DFT results

Crystal  Symmetry  Method  Remark  Result
AuNiSr$_2$N  P4/mmm  hybrid DFT (HSE06)  -  computed band gap 0.00 eV
Tb3CrSe6  Pnnm  r²SCAN shifted to the HSE06 gap  4f levels left out  computed onset above band gap 0.63 eV; onset of direct absorption at 10 per μm 2.16 eV; direct absorption at 589 nm 9.1 per μm; efficiency of an ideal solar cell 0.5 μm thick by direct absorption 15.3 %